Simulation summary

gaseous HfF4(C2H4)⁻ (doublet, anion of: (ethylene)tetrafluorohafnium) was studied in ωB97X-D3(BJ), where its minimum bond angle θ(F–Hf–F) equals 93 deg and its widest F–Hf–F angle equals 170 deg.